Computed values

According to MACE-MPA-0 (machine-learned potential), ErSnO (space group P4/nmm) (remark: without LO-TO splitting) has a highest zone-center phonon of 454 cm-1.
At the PET-OMat-S (machine-learned potential) level, NiMg₃ (space group No. 221) (remark: without LO-TO splitting) shows a highest zone-center phonon of 331 cm-1.
According to SevenNet-l3i5 (machine-learned potential), CuCdAlS3 (space group Cm) (remark: without LO-TO splitting) has a highest zone-center phonon of 434 cm-1.
According to PET-OMat-S (machine-learned potential), In₂Al₅As₄Sb₃ (space group No. 160) (remark: without LO-TO splitting) has a highest zone-center phonon of 358 cm-1.